Calculations on L-SbOF with r2SCAN yield a volumetric mass density of 4.91 g cm⁻³, an energy relative to competing phases of 29 meV/atom and an atomisation energy per atom of 3.97 eV/atom. With r²SCAN+rVV10, we obtain for chalcopyrite BeSnN2 a volumetric mass density of 5.91 g cm⁻³ and an atomisation energy per atom of 4.74 eV/atom. Calculations on hexagonal BaZrTe3 in P63/mmc, no. 194 with r²SCAN+rVV10 yield a volumetric mass density of 5.89 g cm⁻³, an energy relative to competing phases of 85 meV/atom, an atomisation energy per atom of 4.54 eV/atom and a total DOS at the Fermi energy of 0.33 per eV per atom. With r2SCAN, we obtain for MgZr4N6 in C2/m a volumetric mass density of 5.59 g cm⁻³, an energy relative to competing phases of 66 meV/atom and an atomisation energy per atom of 6.51 eV/atom.